Q: What does r²SCAN+rVV10 give for a freestanding (101)-oriented HfO₂ thin film 8 cation layers thick, cut from the ferroelectric orthorhombic Pca2_1 phase (polar along c, peroxide formed by adding 1 O to each face of the 36 Å² cell) (remark: not checked against measurements; it may have no barrier to the lower form; only metastable)?
A: The polar displacement of the cations relative to the anions in the film's middle (toward the positive face) is 0.062 Å.